When Cs6SI4 in R-3c is calculated with r2SCAN+rVV10, the cell volume per atom is 51.7 Å^3/atom. When VPt2Al4 in R-3m is calculated with r2SCAN, the L* value is 69, the CIELAB a* is -3, the CIELAB b* is 0.00 and the C* value in CIELAB color space is 3.